a-SiC:H (42 at.% H, Si40C44H60), reaction Si-C + NH3 → Si-NH2 + H-C of one molecule with one Si-C bond, at one 1.9 Å bond picked as typical, with the attacked Si bonded to 4 C, and the leaving C to 2 H and 2 Si at angles of 106°, 108° and 109° to the bond, before the molecule comes
functional: r2SCAN+rVV10
remark: the glass is a bond-switching model
Bader charge of the attacked Si: 2.76 e
Bader charge of the leaving C: -1.39 e

gas-phase dissociative electron attachment e⁻ + InMe2(NiPr2) → InMe(NiPr2)⁻ + CH3
functional: B2GP-PLYP-D3(BJ)//ωB97X-D3(BJ)
remark: not checked against measurements
thermochemical threshold energy at 0 K: 1.08 eV

HfF4 in amorphous form, reaction Hf* + 4 F* + 2 NH3(g) → Hf vacancy + HfF4(NH3)2(g) at a top Hf atom (originally bonded to 6 F), 1.39 nm² slab cell
functional: rev-vdW-DF2//r2SCAN+rVV10
remark: not checked against measurements; one site of one small amorphous model
overall reaction energy per atom removed: 0.45 eV

B-Ta2O5 in C2/c, Pb_Ta
functional: hybrid DFT (HSE06)
remark: the carriers may be the host's own; a charge may not be stable; not checked against measurements
highest stable charge: 1 e

cleavage by F⁻ in water of the Si–N bond of a corner Si(OH)-NH unit in the silicon nitride cage cluster Si4(NH)6 with its remaining corners capped by H, 3 added explicit waters, c(etchant) = 1 mol/L, along the associative path
functional: PBE0-D3(BJ)/SMD//B3LYP-D4
remark: this method missed its lab check; ωB97M-V's Si-N barriers are far below those from measured etch rates
Gibbs energy barrier at 25 °C (largest rise from the reactants or any minimum reached first): 47.6 kJ/mol
log10 of the Eyring rate per bond in s⁻¹ (25 °C, 1 mol/L of etchant): 4.4

the reaction WH2(Cp)* → WH(Cp)* + H* on W(110)
functional: r2SCAN+rVV10//rev-vdW-DF2
remark: the same calculation in rev-vdW-DF2 missed its lab check
activation barrier from the adsorbed reactant: 0.21 eV

initially bare Si0.5Ge0.5(100), with buckled dimers (p(2×2)), after adsorbing 3.3 F per nm², 1.23 nm² cell
functional: r2SCAN+rVV10
remark: one random arrangement of the alloy
mean Bader charge before the modification (surface Si bonded to 1 F of the added atoms): 0.03 e
mean Bader charge after the modification (surface Si bonded to 1 F of the added atoms): 0.99 e
mean length of the intact back bonds to Ge, Si before the modification (surface Si bonded to 1 F of the added atoms): 2.382 Å
mean length of the intact back bonds to Ge, Si after the modification (surface Si bonded to 1 F of the added atoms): 2.421 Å

gas-phase ion-pair formation e⁻ + GeH3(OiPr) → GeH3⁻ + OiPr⁺ (rearranged) + e⁻
functional: B2GP-PLYP-D3(BJ)//ωB97X-D3(BJ)
remark: not checked against measurements
thermochemical threshold energy at 0 K: 7.89 eV

O-transfer step from adsorbed CO2 to the Rh(111) surface, CO2* → CO* + O*
functional: rev-vdW-DF2
O-C distance in the transition state (breaking bond): 1.78 Å
magnitude of the transition state's imaginary frequency (rigid slab): 445 cm-1
net Bader charge on the adsorbate in the transition state: -0.72 e
zero-point correction to the forward barrier: -0.06 eV

β-Si3N4(0001) surface terminated with 6.0 NH2 and 6.0 NH per nm², band of the C-H stretch of CH2 bonded to C and N (the lower in wavenumber of 2 such; 4 modes per cell) at the reacting site after the step N-H* + Hf(NEtMe)4 → N-Hf(NEtMe)3* + HNEtMe, 1.5 nm² per periodic cell
functional: r2SCAN+rVV10
remark: such values missed their lab check in r2SCAN+rVV10; the product may have lower forms
harmonic wavenumber (intensity-weighted mean): 2885 cm-1
anharmonic wavenumber (Morse estimate): 2748 cm-1
harmonic wavenumber with D in place of H: 2110 cm-1

amorphous Si2N2O with 1.7 NH2/nm², 3.4 OH/nm² and 3.4 NH/nm², band of the antisymmetric Si-N stretch of NH bonded to two Si (mixed with the Si-O stretch of OH bonded to Si; 2 modes per cell), 1.2 nm² per periodic cell
functional: DFT-PBEsol
remark: such values missed their lab check in r2SCAN+rVV10; one small patch, and a learned potential made the glass
harmonic wavenumber (intensity-weighted mean): 896 cm-1

amorphous In-Ga-Zn-O (In:Ga:Zn = 1:2:1), H atom (no metal; nearest O at 2.44 and 2.65 Å; H at 0.748 Å) at an O vacancy holding two H (charge +1; as H2; the missing O was bonded to 1 In, 1 Ga and 1 Zn; nearest metals Ga at 2.0 Å, Zn at 2.0 Å, In at 2.9 Å, Ga at 3.1 Å and Ga at 3.2 Å)
functional: LAK on r2SCAN geometries
remark: not checked against measurements; a learned potential made the glass; this form is never the stable one in HSE06
isotropic ¹H hyperfine coupling: 45.3 MHz
principal ¹H hyperfine value (smallest in size): 42.7 MHz
principal ¹H hyperfine value (middle in size): 44.5 MHz
principal ¹H hyperfine value (largest in size): 48.7 MHz

Ir(111)-supported Ir2 cluster, prior to any reaction with the substrate
functional: RPBE
remark: the same calculation in r2SCAN+rVV10 missed its lab check
energy of the heaped or upright form less the flat-lying form: 1.80 eV

gas-phase reaction MoO2Br2 + Si(NH2)4 → MoO(OSi(NH2)3)(NH2)Br2, second reactant: a molecular model of an amino group; surface modeled: silicon nitride
functional: ωB97X-V
remark: the new group bends back onto the metal, which a surface may not allow
Hirshfeld charge on the Mo in the product: 0.85 e
Hirshfeld charge on the Si in the product: 0.49 e

bare Mo(110) slab, B atom (in BCl2; bonded to 2 Cl, and to 3 Mo of the surface) of the adsorbed product of the step BCl3 → BCl2* + Cl*, adsorption density 0.89 nm⁻²
functional: r2SCAN ΔSCF on r2SCAN+rVV10 geometries
remark: not checked against measurements; the product may have lower forms
core-level B 1s binding-energy shift (relative to B bonded to 3 Cl in gaseous BCl3, after adding the adsorbate-free surface's work function): -5.68 eV
initial-state part of the B 1s shift (relative to B bonded to 3 Cl in gaseous BCl3, after adding the adsorbate-free surface's work function): -1.98 eV
final-state (screening) part of the B 1s shift (relative to B bonded to 3 Cl in gaseous BCl3, after adding the adsorbate-free surface's work function): -3.70 eV

O vacancy close to the Al0.25Ga0.75N(0001)/Al2O3 interface, 1.1 Å deep in a-Al2O3 on N-face Al0.25Ga0.75N (000-1), interface 2
functional: DFT (r2SCAN)
remark: one site in one model; one charge is only metastable; the glass itself may hold the carrier; the defect moves or rebonds away from this site; the same calculation in HSE06 missed its lab check
transition level above valence band of Al0.25Ga0.75N (0/-1): 3.31 eV
transition level above valence band of Al0.25Ga0.75N (-1/-2): 3.72 eV